First-principles data

Q: What does CCSD(T)//ωB97X-D3(BJ) give for the gas-phase reaction WOCl4 + HI → WOCl3I + HCl (remark: the same calculation in ωB97M-V missed its lab check on transition metals' reaction enthalpies)?
A: The reaction enthalpy at 298 K is 3.3 kJ/mol.

Q: What does ωB97M-V//PBE0-D3(BJ) give for the gas-phase reaction AlCp3 + H2O → AlCp2(OH) + CpH (remark: not checked against measurements)?
A: The reaction enthalpy at 298 K is -81.0 kJ/mol, the Gibbs energy of reaction at 298 K and 1 bar is -84 kJ/mol, the Gibbs energy of reaction at 500 K and 1 bar is -88 kJ/mol and the Gibbs energy of reaction at 700 K and 1 bar is -92 kJ/mol.

Q: What does ωB97M-V//PBE0-D3(BJ) give for the gas-phase reaction TiEt(OMe)3 → TiH(OMe)3 + C2H4 (remark: not checked against measurements)?
A: The reaction enthalpy at 298 K is 120.4 kJ/mol, the Gibbs energy of reaction at 298 K and 1 bar is 78 kJ/mol, the Gibbs energy of reaction at 500 K and 1 bar is 48 kJ/mol and the Gibbs energy of reaction at 700 K and 1 bar is 17 kJ/mol.

Task: estimate the CCSD(T)//PBE0-D3(BJ) result for the gas-phase reaction cyclo[CH(CH3)CH2CH2CH2CH2] → cyclo[CH2CH2CH2CH2CH] + CH3.
Answer: reaction enthalpy at 298 K 358.2 kJ/mol

Task: estimate the r2SCAN-D4//ωB97X-D3(BJ) result for the gas-phase reaction CoCp(CO) + HOSiH2OSiH2OH → CoH(OSiH2OSiH2OH)Cp(CO) (second reactant: a molecular model of a pair of neighbouring silanols; surface modeled: silica) (remark: not checked against measurements).
Answer: reaction enthalpy at 298 K -35.1 kJ/mol

Task: estimate the CCSD(T)//PBE0-D3(BJ) result for the gas-phase reaction HfBr4 → HfBr3 + Br (remark: not checked against measurements).
Answer: reaction enthalpy at 298 K 436.4 kJ/mol

Q: What does r2SCAN-D4//ωB97X-D3(BJ) give for gas-phase silyl group transfer between RuCl2(CO)3 and SiH4 producing Ru(SiH3)Cl(CO)3 and HCl (remark: not checked against measurements)?
A: The reaction enthalpy at 298 K is -23.2 kJ/mol.

Task: estimate the CCSD(T)//PBE0-D3(BJ) result for the gas-phase reaction FeCp2 + HF → FeCpF + CpH (remark: not checked against measurements; a large T1 diagnostic).
Answer: reaction enthalpy at 298 K 143.6 kJ/mol

Q: What does PW6B95-D3(BJ)//ωB97X-D3(BJ) give for the gas-phase protolysis Ru(CH3)Cp(CO)2 + HI → RuCpI(CO)2 + CH4 (remark: the same calculation in ωB97M-V missed its lab check on transition metals' reaction enthalpies)?
A: The reaction enthalpy at 298 K is -154.8 kJ/mol.

Q: What does r2SCAN-D4//PBE0-D3(BJ) give for the gas-phase reaction HfI4 + HF → HfFI3 + HI?
A: The reaction enthalpy at 298 K is -42.1 kJ/mol.

Q: What does ωB97M-V//PBE0-D3(BJ) give for the gas-phase reaction Mo(OEt)4 → Mo(OH)(OEt)3 + C2H4 (remark: not checked against measurements; a ground state's spin is unsure)?
A: The reaction enthalpy at 298 K is 64.4 kJ/mol, the Gibbs energy of reaction at 298 K and 1 bar is 11 kJ/mol, the Gibbs energy of reaction at 500 K and 1 bar is -25 kJ/mol and the Gibbs energy of reaction at 700 K and 1 bar is -62 kJ/mol.

Q: What does r2SCAN-D4//PBE0-D3(BJ) give for the gas-phase reaction MoCpMe(CO)3 + NH3 → MoCp(NH2)(CO)3 + CH4 (remark: not checked against measurements)?
A: The reaction enthalpy at 298 K is -13.3 kJ/mol.

Q: What does r2SCAN-D4//PBE0-D3(BJ) give for the gas-phase reaction CoCl2 → CoCl + Cl?
A: The reaction enthalpy at 298 K is 425.8 kJ/mol.

Q: What does ωB97M-V//PBE0-D3(BJ) give for the gas-phase reaction BCl2(StBu) → BCl2(SH) + Me2C=CH2 (remark: not checked against measurements)?
A: The reaction enthalpy at 298 K is 75.9 kJ/mol, the Gibbs energy of reaction at 298 K and 1 bar is 21 kJ/mol, the Gibbs energy of reaction at 500 K and 1 bar is -18 kJ/mol and the Gibbs energy of reaction at 700 K and 1 bar is -57 kJ/mol.

Q: What does PBE0-D3(BJ) give for the gas-phase reaction CH3NCO → CH3 + NCO (remark: not checked against measurements)?
A: The reaction enthalpy at 298 K is 381.4 kJ/mol and the reaction entropy at 298 K and 1 bar is 141 J/(mol K).

Q: What does ωB97M-V//ωB97X-D3(BJ) give for the bimolecular gas-phase exchange RhCl(PF3)2 + Al(CH3)3 → Rh(CH3)(PF3)2 + Al(CH3)2Cl (remark: not checked against measurements)?
A: The reaction enthalpy at 298 K is -44.4 kJ/mol, the Gibbs energy of reaction at 100 °C and 1 bar is -48.3 kJ/mol, the Gibbs energy of reaction at 200 °C and 1 bar is -49.8 kJ/mol, the Gibbs energy of reaction at 300 °C and 1 bar is -51.4 kJ/mol and the Gibbs energy of reaction at 400 °C and 1 bar is -53.1 kJ/mol.

Q: What does ωB97M(2)//PBE0-D3(BJ) give for the gas-phase reaction NbEt5 + H2O → NbEt4(OH) + C2H6 (remark: not checked against measurements)?
A: The reaction enthalpy at 298 K is -158.3 kJ/mol.

Q: What does CCSD(T)//ωB97X-D3(BJ) give for the gas-phase ligand exchange SiH3N(CH3)2 + AlH3 → SiH4 + AlH2(N(CH3)2) (remark: not checked against measurements)?
A: The reaction enthalpy at 298 K is -57.3 kJ/mol.

Task: estimate the ωB97M-V//PBE0-D3(BJ) result for the gas-phase reaction Rh(acac)(chd) + NH3 → Rh(NH2)(chd) + Hacac (acac: acetylacetonato, chd: 1,3-cyclohexadiene) (remark: not checked against measurements).
Answer: reaction enthalpy at 298 K 140.8 kJ/mol, Gibbs energy of reaction at 298 K and 1 bar 125 kJ/mol, Gibbs energy of reaction at 500 K and 1 bar 113 kJ/mol and Gibbs energy of reaction at 700 K and 1 bar 101 kJ/mol

Task: estimate the ωB97M-V//ωB97X-D3(BJ) result for the gas-phase reaction Zn(CH3)2 + HCOOH → Zn(HCOO)(CH3) + CH4.
Answer: reaction enthalpy at 298 K -121.3 kJ/mol, Gibbs energy of reaction at 100 °C and 1 bar -112.9 kJ/mol, Gibbs energy of reaction at 200 °C and 1 bar -110.3 kJ/mol, Gibbs energy of reaction at 300 °C and 1 bar -107.5 kJ/mol and Gibbs energy of reaction at 400 °C and 1 bar -104.6 kJ/mol

Q: What does RPBE//PBE0-D3(BJ) give for the gas-phase reaction Ir(acac)3 → Ir(acac)2 + acac (acac: acetylacetonate) (remark: not checked against measurements)?
A: The reaction enthalpy at 298 K is 226.7 kJ/mol.

Q: What does PBE0-D3(BJ) give for the gas-phase reaction SnBr4 + H2S → SnBr3(SH) + HBr (remark: not checked against measurements)?
A: The reaction enthalpy at 298 K is 32.9 kJ/mol and the reaction entropy at 298 K and 1 bar is 21 J/(mol K).

Task: estimate the CCSD(T)//ωB97X-D3(BJ) result for the gas-phase oxidative addition RhCl(CO)2 + N2H4 → Rh(NH2)2Cl(CO)2 (remark: the same calculation in ωB97M-V missed its lab check on transition metals' reaction enthalpies).
Answer: reaction enthalpy at 298 K -50.3 kJ/mol

Task: estimate the ωB97M-V//PBE0-D3(BJ) result for the gas-phase reaction V(NEtMe)4 + NH3 → V(NH2)(NEtMe)3 + HNEtMe (remark: not checked against measurements).
Answer: reaction enthalpy at 298 K 14.6 kJ/mol, Gibbs energy of reaction at 298 K and 1 bar 3 kJ/mol, Gibbs energy of reaction at 500 K and 1 bar -7 kJ/mol and Gibbs energy of reaction at 700 K and 1 bar -17 kJ/mol